First-principles data

* Mg30FeNbO32 (P4/mmm, tetragonal): r2SCAN+U shortest Mg–O bond length 2.01 Å, shortest Fe–O bond length 2.13 Å, shortest Nb–O bond length 2.22 Å
* La3CuSiSe7 (P63, hexagonal): r2SCAN+rVV10 slope of Eg versus pressure -15.4 meV/GPa, computed dE_g/d ln V 0.91 eV, computed direct band gap deformation potential ∂Eg,dir/∂ln V 0.24 eV, K 59.4 GPa
* SrCa2Ga2 (P4/mbm, tetragonal): r²SCAN n(Ga 4s) per atom summed over filled states 1.5, occupied Ga 4s band center relative to the Fermi level -5.79 eV, n(Ga 4p) per atom summed over filled states 3.0, occupied Ga 4p band center relative to the Fermi level -1.34 eV
* MgZnSeS (P3m1, trigonal): r²SCAN unsigned quadrupole coupling constant (QCC) of Zn 0.432 MHz, highest pure quadrupole resonance frequency of zinc 0.130 MHz, principal EFG component Vzz at the Se site 12.1 ×10²¹ V/m², EFG asymmetry parameter η at the Se site 0.00, principal EFG component Vzz at the S site -5.24 ×10²¹ V/m², EFG asymmetry parameter η at the S site 0.00
* BaBi2Al2O7 (R32, rhombohedral): r²SCAN ΔHf -2.43 eV per atom
* C12H32CuLi2O18 (P1, triclinic): r2SCAN+rVV10 me* 15.00 m_0
* Li3TaO4 (C2/m): r²SCAN elastic constant C11 163 GPa, elastic constant C12 13.8 GPa, elastic constant C13 53.8 GPa, elastic constant C22 352 GPa, elastic constant C23 54.4 GPa, elastic constant C33 220 GPa
* SrSnF6 (P312, trigonal): r2SCAN with spin–orbit coupling r2SCAN gap with SOC 6.59 eV
* CaFe2NpO6 (P1, triclinic): HSE06 computed smallest valence-to-conduction band separation at the same k-point 1.75 eV
* Sr2Pd6SiB (R-3m, rhombohedral): r²SCAN CIE L* 78, colour parameter a* -4, color parameter b* 6, chroma in the CIE L*a*b* colour space 7
* CaYNiS3 (Cmcm, orthorhombic): r²SCAN (remark: elastically unstable) elastic constant C44 -1.0 GPa, elastic constant C55 30.3 GPa, elastic constant C66 42.6 GPa
* Ba4Fe3MoO12 (P4/mmm, tetragonal): r2SCAN+U magnetization M 0.20 Bohr magnetons per atom
* AgPb5Cl12 (C2/m, monoclinic): r2SCAN+rVV10 n(Ag 4d) per atom summed over filled states 9.5, Ag 4d-band center vs. VBM (occupied states) -3.05 eV, n(Pb 6s) per atom summed over filled states 2.0, Pb 6s-band center vs. VBM (occupied states) -6.12 eV, n(Pb 6p) per atom summed over filled states 1.2, n(Cl 3p) per atom summed over filled states 5.5
* MgTi3S6 (P-3m1): r2SCAN+rVV10 interband imaginary permittivity ε″ at 3 eV 7.4, interband imaginary permittivity ε″ at 5 eV 8.6
* YAgIn (P63/mmc): r²SCAN width of the hyperbolic region 0.00 eV, average imaginary part of the interband relative permittivity (800–2500 nm) 18
* Au7Zn2Al (P3m1, trigonal): r²SCAN total DOS at the Fermi energy calculated with SOC 0.30 per eV per atom